CH₃CH₂I(a) → C₂H₅(a) + I(a) on Ru(0001) precovered with 1.3 hexafluoroacetylacetonato ligands/nm², 1.59 nm² cell, hfac: hexafluoroacetylacetonate; optB88-vdW//rev-vdW-DF2 (remark: the same calculation in rev-vdW-DF2 missed its lab check on clean surfaces' barriers; the clean surface's cell may differ in width; further bonds break past the saddle); transition-state energy relative to that on the clean surface, both referenced to the gas phase: -0.26 eV
reaction NiCp2* → Ni(Cp)* + (Cp)* on Ni/Si-terminated NiSi(111) precovered with 5.2 CH3 per nm², 1.54 nm² cell; RPBE//rev-vdW-DF2 (remark: a lower path, on which other bonds change too, may exist; DFT didn't follow the whole path; the saddle is mainly another motion than the bond's breaking; the clean surface's value is doubtful); transition-state energy relative to that on the clean surface, both referenced to the gas phase: 2.97 eV
reaction RhCp(CO)2* → Rh(CO)2* + (Cp)* on Rh(211) precovered with 7.3 CO per nm², 1.78 nm² cell; rev-vdW-DF2 (remark: this method missed its lab check on clean surfaces' barriers; the barrier may be too high, as the path starts above the reactants' lowest state; the clean surface's value is doubtful); transition-state energy relative to that on the clean surface, both referenced to the gas phase: 1.84 eV
dissociation step *Mo(PF₃)₆ → *Mo(PF₃)₅ + *PF₃ on N/Mo(110) with 4.6 N atoms per nm² already on the surface, 1.75 nm² cell; rev-vdW-DF2 (remark: this method missed its lab check on clean surfaces' barriers; the layer rearranges into a higher form than its reference, and a lower one may exist; the search may have missed a lower arrangement of the layer; only an estimate, as no saddle converged; the clean surface's cell may differ in width; the clean surface's value is doubtful); transition-state energy relative to that on the clean surface, both referenced to the gas phase: 0.97 eV